orthorhombic NbMo3Se8 [Pmm2]; RPBE; calculated energy gap 0.00 eV
alpha-SnO; rev-vdW-DF2; E_form -1.45 eV per atom; vs experimental value: formation enthalpy = -286 kJ/mol, or -1.482 eV/atom (298 K)
cubic Si4GeC3 [P-43m], point defect N_Ge, 1 out of 4; vdW-DF2 (remark: doubtful: it includes the strain energy of another functional's geometry); energy of substitution -4.03 eV
Li3NbS4 [P-43m], As substituting for S, 1 in 16; r2SCAN (remark: doubtful); per-atom volume change ΔV/V0 0.585 %
tetragonal Sr2RuSnO6 [I4/m], point defect Al_Sn, 1 out of 4; PBEsol; DOS near EF (about ±0.4 eV) 0.329 states/eV per atom; spin polarisation near the Fermi level -73.76 %; total magnetic moment per cell 9 Bohr magnetons; maximum spin magnetic moment on a single atom 1.169 Bohr magnetons
rock-salt ZrN [Fm-3m], point defect N_i^0, 32-atom simulation cell; AM05; DOS near EF (about ±0.4 eV) 0.326 states/eV per atom
hexagonal TaNb3N4 (11-20) surface [P-6m2], 4.4 Å thin film; PBEsol; ⟨dNN⟩ 2.024 Å; film thickness (nucleus to nucleus) 2.936 Å; shortest interatomic distance d_min 1.986 Å
trigonal Ga2AlAs3 [P3m1], point defect Va_Al^0, biaxially strained by +3% in the (0001) plane ({111} in cubic notation), cell of 24 atoms; LDA; calculated gap between the highest occupied and lowest unoccupied levels 0.000 eV
cubic NbCo2 [Fd-3m], point defect Nb_Co^0, 24-atom simulation cell; PBEsol; DOS near EF (about ±0.4 eV) 1.380 states/eV per atom
ScInN2, (11-20) slab, thickness ≈ 7 Å, Al substituted for the outermost Sc; PBE; VBM depth below vacuum 5.51 eV
TiPtSi [F-43m], (110) surface, 10.4 Å film; PET-MAD-S 1.6 (machine-learned potential); surface energy σ 2.24 J/m²
monoclinic Sn3SSe5 [Cm], 2D sheet, number of layers: 1; PBE+D3(BJ); harmonic mean of the directional hole effective masses 0.410 m₀